single O atom adsorbed on Cu(110) by RPBE (remark: not checked against measurements) -> adsorption energy relative to the free atom (negative = bound) -4.258 eV
Os_1 on monolayer WSe₂ by rev-vdW-DF2 (remark: the same calculation in r2SCAN+rVV10 missed its lab check on metal adatoms; the adatom is metastable, as it's lower once it enters or rearranges the surface) -> adsorption energy relative to the free atom (negative = bound) -2.355 eV
single Pd atom adsorbed on Ta(100) by r²SCAN+rVV10 (remark: this method missed its lab check on metal adatoms) -> adsorption energy relative to the free atom (negative = bound) -5.696 eV
a single Ti adatom on Rh(111) under 1.5% of biaxial compression by PBEsol (remark: the same calculation in r2SCAN+rVV10 missed its lab check on metal adatoms) -> adsorption energy relative to the free atom (negative = bound) -6.990 eV
single W atom adsorbed on Pt(100) by r²SCAN+rVV10 (remark: this method missed its lab check on metal adatoms; a lower site may have been missed; the adatom is metastable, as it's lower once it enters or rearranges the surface) -> adsorption energy relative to the free atom (negative = bound) -7.987 eV
isolated Fe atom on pristine W₂N(001) (tetragonal, prototype β-Mo₂N) by RPBE (remark: the same calculation in r2SCAN+rVV10 missed its lab check on metal adatoms; the adatom is only metastable, as it can enter the surface; the adatom is metastable, as it's lower once it enters or rearranges the surface; the surface is metastable, as it has a lower form) -> adsorption energy relative to the free atom (negative = bound) -3.548 eV
Mg monomer on bare InAs(110) by rev-vdW-DF2 (remark: the same calculation in r2SCAN+rVV10 missed its lab check on metal adatoms; the adatom is metastable, as it's lower once it enters or rearranges the surface) -> adsorption energy relative to the free atom (negative = bound) -1.349 eV
a single W adatom on Al(111) with Mn in a quarter of its top layer by r²SCAN+rVV10 (remark: this method missed its lab check on metal adatoms; the adatom is metastable, as it's lower once it enters or rearranges the surface; the adatom is partly embedded, or the surface buckles under it; the added element's arrangement is assumed) -> adsorption energy relative to the free atom (negative = bound) -5.126 eV